Simulation summary

- InGa₅NPBi₄ (Pmm2, no. 25): DFT-PBEsol compression modulus 53 GPa
- WMo₂S₄Te₂ (Cm, no. 8), +2% uniaxial strain along [010]: r²SCAN+D3(BJ) E_strained − E_unstrained 4.344 meV/atom, uniaxial stress (+ tensile, − compressive) 3.325 GPa
- Sr₂CdSe₂F₂ (P4̄m2, no. 115): mTASK conduction-band effective mass 0.42 m_e
- LaHfBiO₆ (P312, no. 149): SCAN average volume per atom 15.0 Å^3/atom
- Ca₄LaY₃Zn₄ (Cm, no. 8): DFT (LDA) average DOS within approximately ±0.4 eV of the Fermi level 0.993 states/eV per atom
- NiCuSb2 (P-3m1), -2% biaxial strain in the (11-20) plane: TPSS calculated electronic band gap 0.00 eV
- Sc₂ZrN₂ (Immm, no. 71): DFT-PBEsol longitudinal acoustic velocity (polycrystalline average) 7.848 km/s, aggregate shear-wave velocity V_S 4.665 km/s, Θ_D (elastic) 640.5 K
- Zr2CoSi2 (C2/m), +1.6% uniaxial strain along [010]: DFT-r2SCAN lowest zone-center optical phonon frequency (negative if imaginary) 125.5 1/cm
- MgZn₅Te₆ (P3m1, no. 156), -0.8% biaxial strain in the (10-10) plane: DFT (LDA) calculated electronic band gap 1.07 eV
- WGe (P4/nmm): TPSS average volume per atom 15.2 Å^3/atom
- CaLaAgGa (F4̄3m, no. 216): mBEEF average volume per atom 26.2 Å^3/atom
- Ag2Ga2SeSTe2 (P1): DFT-HSE06 enthalpy of formation -0.49 eV per atom
- GaAl₂BN₄ (P3m1, no. 156): DFT-HSE06 density ρ 4.151 g/cc, mean nearest-neighbour (NN) spacing 1.766 Å, unit-cell edge length a 3.001 Å, unit-cell parameter c 9.771 Å, mean first-shell distance ⟨R⟩ for the N site 1.828 Å
- MgHgSn₂As₃P (P1, no. 1), +2.25% biaxial strain in the (001) plane: DFT-PBEsol average volume per atom 27.5 Å^3/atom
- CsBr3 (R-3m): DFT-HSE06 calculated minimum direct band gap 3.467 eV
- CuAu-type InGaAs₂: DFT-r2SCAN (remark: doubtful: the differences between the cells may be largely numerical noise or rounding) lowest zone-center optical phonon frequency (negative if imaginary) 70.81 1/cm